Simulation summary

Within HSE06 hybrid DFT, the (101) face of Sr$_{2}$SiO$_{3}$Cl$_{2}$ (I4/m) (half a plane of Cl termination above Sr, OCl, Sr, Cl, O, half a plane of Cl and SrSi, from the bulk band edges) is found to have an ionization potential of 8.4 eV.

Within HSE06 hybrid DFT, the (001) face of Cs$_{2}$MnBr$_{4}$ (Pnma) (Cs termination above 2 Br, from the bulk band edges) is found to have an ionization potential of 6.2 eV.

The (10$\bar{1}$0) face of ferroelectric BaAl$_{2}$O$_{4}$ (O termination above 2 Al, from the bulk band edges) was studied in r2SCAN meta-GGA, where its ionization potential equals 6.9 eV.

The (100) face of La$_{3}$Au$_{3}$Bi$_{4}$ (I$\bar{4}$3d) (2 Bi termination above La$_{2}$Au$_{2}$, from the bulk band edges) was studied in HSE06 hybrid DFT, where its ionization potential equals 4.4 eV.

The (102) face of TbBi$_{2}$O$_{4}$Br (P4/mmm) (O termination above O and Bi, from the bulk band edges) was studied in r2SCAN meta-GGA (remark: 4f levels left out), where its ionization potential equals 6.0 eV.

Within r2SCAN meta-GGA, the (010) face of LaGeS$_{3}$ (P2$_{1}$/c) (half a plane of S termination above half a plane of S, La, Ge, S, S, Ge, La and 2 S, from the bulk band edges) is found to have an ionization potential of 6.2 eV.

The (100) face of H-type La$_{2}$Si$_{2}$O$_{7}$ (O termination above Si, O, LaO, La, 6 O, LaSi, 2 Si and O, from the bulk band edges) was studied in HSE06 hybrid DFT, where its ionization potential equals 8.2 eV.

Within r2SCAN+rVV10, the (001) face of Sr$_{3}$BiP (Pnma) (2 Sr termination above Sr, from the bulk band edges) is found to have an ionization potential of 3.1 eV.